{"formula": "hexagonal Ge1 Re1 Ti1", "sg": "P6̄2m", "case": "+2% strain applied along the [112̄0] axis", "xc": "DFT-LDA", "calculated band gap [eV]": 0.00}
{"formula": "cubic F6 Hf1 Zn1", "sg": "Fm3̄m", "case": "ε_biax = -3.6% in the (110) plane", "xc": "hybrid DFT (HSE06)", "calculated band gap [eV]": 8.46}